{"formula": "low-density a-InGaZnO4 (ρ = 5.24 g/cm³)", "case": "O atom (bonded to 2 In and 2 Zn at 1.96 to 2.22 Å), defect-free, quenched sample 3", "xc": "HSE06 on r²SCAN geometries", "remark": "such values missed their lab check; a learned potential made the glass", "NQCC C_Q for ¹⁷O [MHz]": 2.95}